- amorphous indium zinc oxide with an atomic In:Zn ratio of 1:3, Zn atom (bonded to 4 O; 3.69 Å from the defect) at an O vacancy holding one H (charge +1; as H on metal; the missing O was bonded to 1 In and 3 Zn; nearest metals Zn at 1.7 Å, Zn at 2.2 Å, In at 2.2 Å, Zn at 2.5 Å and Zn at 3.2 Å): HSE06 on r2SCAN geometries (remark: such values missed their lab check; a learned potential made the glass) quadrupole coupling C_Q of ⁶⁷Zn 18.0 MHz
- amorphous In-Zn oxide (In:Zn = 1:5), Zn atom (with a share of the trapped electrons; neighbours O at 1.95 and 1.97 Å; nearest metal Zn at 2.36 Å; 2.09 Å from the defect) at an O vacancy (charge 0; the missing O was bonded to 1 In and 3 Zn; nearest metals Zn at 1.6 Å, Zn at 2.1 Å, Zn at 2.3 Å, In at 2.6 Å and Zn at 3.3 Å): LAK on r2SCAN geometries (remark: such values missed their lab check; a learned potential made the glass) quadrupole coupling C_Q of ⁶⁷Zn 43.4 MHz, field-gradient asymmetry η 0.26
- amorphous 2:1:3 indium-gallium-zinc oxide, Zn atom (bonded to 5 O; to 4 O without the defect; 3.76 Å from the defect) at an O vacancy (charge +2; the missing O was bonded to 2 In and 2 Zn; nearest metals Zn at 1.8 Å, In at 2.6 Å, Zn at 2.6 Å, In at 2.7 Å and In at 3.4 Å): LAK on r2SCAN geometries (remark: such values missed their lab check; a learned potential made the glass; includes a lasting rearrangement of the glass) quadrupole coupling C_Q of ⁶⁷Zn -13.3 MHz
- amorphous gallium zinc oxide with an atomic Ga:Zn ratio of 1:2, Zn atom (bonded to 3 O at 1.84 to 1.99 Å), melt-quench model no. 6, without defects: r2SCAN with semicore states (remark: such values missed their lab check; a learned potential made the glass) quadrupole coupling C_Q of ⁶⁷Zn 46.1 MHz